Simulation summary

Compound  Space group  Functional  Absorption of a small sphere in water (400 to 700 nm) [μm²/μm³]  Absorption of a small sphere in water (700 to 1350 nm) [μm²/μm³]
YHfRhIr  #216  DFT-r2SCAN  21  6.3
CaPd$_{12}$Sn$_{3}$  #123  DFT-r2SCAN  15  3.2
PdCu2Au  P4/mmm  DFT-r2SCAN  21  4.7
CaZn$_{2}$  #74  DFT-r2SCAN  20  4.9
MgTaRu$_{2}$  #225  DFT-r2SCAN  8.5  6.8
Sr$_{2}$Pd$_{2}$Sn  #15  DFT-r2SCAN  28  6.1
SrPd$_{9}$Ga$_{3}$  #12  DFT-r2SCAN  18  5.4
Zr$_{2}$Pt$_{2}$Ge  #127  DFT-r2SCAN  12  3.6
ordered Hf$_{0.5}$Zr$_{0.5}$Sb$_{0.5}$As$_{0.5}$  #164  DFT-r2SCAN  13  5.9
Mg$_{4}$InSn  #123  DFT-r2SCAN  5.8  9.4
ZrVMo$_{14}$  #65  DFT-r2SCAN  9.6  3.7
Sr2Zn2Si  C2/m  DFT-r2SCAN  23  6.7
CaAu2Ga2  I4/mmm  DFT-r2SCAN  27  3.8
Sr3MgAl  Cmcm  DFT-r2SCAN  36  7.1
Hf$_{4}$NbIr$_{3}$  #139  DFT-r2SCAN  11  4.2
Hf3Au2Ga4  C2/m  DFT-r2SCAN  12  4.5